Calculations on the reaction Ru(C6H6)(chd·H)* + H2 → Ru(chd·H)(H2)* + C6H6 (with further changes of bonds) on methylated amorphous SiO2 (a model of SiOCH), with 2.8 Si-CH3 and 1.4 OH per nm², carrying the product of O-H* + Ru(C6H6)(chd) → O-Ru(C6H6)(chd·H)* (1.45 nm² supercell) with r2SCAN+rVV10 (remark: not checked against measurements; one patch of a glass that a learned potential made; other bonds change too; the slab may have a lower form) yield a reaction energy (from the separated reactants to the adsorbed products) of 0.66 eV, a reaction energy (from the separated reactants to the separated products) of 1.21 eV and a desorption energy of the gaseous product of 0.55 eV.

Calculations on the gas-phase dissociation MoH2Cl⁻ → MoHCl + H⁻ with ωB97M-V//ωB97X-D3(BJ) (remark: not checked against measurements) yield a dissociation energy at 0 K of 3.66 eV.

Calculations on the reaction Si-N + H2 → Si-H + H-N of one molecule with one Si-N bond in amorphous Si₃N₄ network (at one 1.79 Å bond picked for a low transition state, with the attacked Si bonded to 4 N, and the leaving N to 3 Si at angles of 108° and 123° to the bond, before the molecule comes) with r2SCAN+rVV10 (remark: a learned potential made the glass) yield a Bader charge of the attacked Si of 3.03 e and a Bader charge of the leaving N of -2.29 e.

With transition-state theory on r2SCAN+rVV10, we obtain for the reaction Mo(NtBu)2(NMe2)2 → Mo(NtBu)2(NMe2)* + NMe2* (Mo(NtBu)2(NMe2)2 = bis(tert-butylimido)bis(dimethylamido)molybdenum) at a full inhibitor layer of bis(dimethylamino)dimethylsilane (bound by SiMe2(NMe2)2 → SiC4H12N* + C2H6N*; 1.1 per nm²) on clean TiN (100) facet (surface cell area 1.78 nm², p = 10 Pa) (remark: not checked against measurements; with estimated vibrations) a Arrhenius activation energy of the reaction from the adsorbed state (250 °C) of 1.38 eV, a log10 of the prefactor of the reaction from the adsorbed state in s⁻¹ (250 °C) of 8.6, a log10 of the rate constant of the reaction from the adsorbed state in s⁻¹ (250 °C) of -4.7 and a log10 of the forward rate per site in s⁻¹, ignoring the reverse reaction (250 °C) of -12.8.

Calculations on an O vacancy holding one H (charge 0; as H on metal; the missing O was bonded to 4 In; nearest metals In at 1.9 Å, In at 2.0 Å, In at 2.4 Å, In at 3.8 Å and In at 3.8 Å) in In-Ga-O in the amorphous phase (In:Ga at. ratio 3:1) with HSE06 (remark: not checked against measurements; a learned potential made the glass; it may ionize in a larger cell) yield an energy relative to the mean of the two neighbouring charge states (positive if this form is never stable) of 1.03 eV.

With rev-vdW-DF2, we obtain for acac adsorbed on Al/Co-terminated CoAl(110) (acac: acetylacetonate) (remark: this method missed its lab check) a formation energy (against CH4(g), H2O(g) and H2(g)) of 3.47 eV.

With r²SCAN, we obtain for a Ge dangling bond (backed by two Si and one Ge) with added H near the interface of SiO2 on relaxed Si0.5Ge0.5(001) (in the Si₀.₅Ge₀.₅, 0.5 Å away from interface 2) (remark: one site in one model; a lower structure may be missing; the same calculation in HSE06 missed its lab check) a binding energy (positive if bound) relative to interstitial H 8.6 Å into the Si0.5Ge0.5 (Fermi level at the VBM of Si0.5Ge0.5) of 2.16 eV, a binding energy (positive if bound) relative to interstitial H 8.6 Å into the Si0.5Ge0.5 (Fermi level at mid-gap of Si0.5Ge0.5) of 1.93 eV and a binding energy (positive if bound) relative to interstitial H 8.6 Å into the Si0.5Ge0.5 (Fermi level at the CBM of Si0.5Ge0.5) of 1.33 eV.

Calculations on P substituting for Co at the Σ5 (310)[001] symmetric tilt grain boundary in fluorite CoSi2 (1.12 at/nm² of solute) with r²SCAN (remark: a lower structure may exist) yield a shortest P-Co distance of 2.25 Å, a shortest P-Si distance of 2.38 Å, a Bader charge of the P solute of -0.74 e and an expansion normal to the boundary, relative to the clean one of 0.02 Å.